Computed values

When the reaction of adsorbed cyclo[CH2CH2CHCHCH2CHCHCH] with adsorbed O to adsorbed cyclo[CCH2CH2CHCHCH2CHCH] and OH on Rh(211) is calculated with optB88-vdW//rev-vdW-DF2 (remark: the same calculation in rev-vdW-DF2 missed its lab check), the activation barrier from the separately adsorbed reactants is 1.27 eV.
When the reaction HF(g) → HF(surface, split or whole) on F-terminated α-cristobalite SiO2(101) surface (4.9 F/nm²) after adsorption of 1.2 HF molecules per nm² (1.63 nm² supercell) is calculated with RPBE//r2SCAN+rVV10 (remark: not checked against measurements; a rebuilt layer, which a real surface needn't reach), the mean reaction energy (from zero up to this coverage) is -0.16 eV and the mean reaction energy (from 0.6 per nm² up to this coverage) is -0.07 eV.
When the reaction Si-H + H2O → Si-OH + H2 of one molecule with one Si-H bond in amorphous Si:H at 10 at.% H concentration (cell composition H12Si108) (at one 1.5 Å bond picked for a low transition state, with the attacked Si bonded to H at 1.50, Si at 2.30, Si at 2.32 and Si at 2.32 Å, and the leaving H to 1 Si, at the transition state) is calculated with r2SCAN+rVV10 (remark: a learned potential made the glass), the imaginary wavenumber with the rest of the glass held still is 1238 cm-1, the distance from the attacked Si to the leaving H is 1.77 Å, the distance from the attacked Si to the molecule's O is 1.86 Å, the distance from the molecule's O to the transferred H is 1.14 Å and the distance from the leaving H to the transferred H is 1.16 Å.
When a Ga atom (neighbours O at 1.87, 1.89, 1.91, 1.93 and 2.00 Å; nearest metal Ga at 2.84 Å; 2.24 Å from the defect) at an O vacancy (charge +2; the missing O was bonded to 1 In and 2 Ga; nearest metals In at 2.2 Å, Ga at 2.2 Å, Ga at 2.3 Å, In at 3.4 Å and Zn at 3.4 Å) in a-InGaZnO (In:Ga:Zn = 2:3:1) is calculated with HSE06 ΔSCF on r2SCAN geometries (remark: not checked against measurements; a learned potential made the glass; without the cell's charged background, about 0.2 eV higher per unit of positive charge), the core-level Ga 2p binding-energy shift (relative to its element's mean in the defect-free film) is 0.49 eV.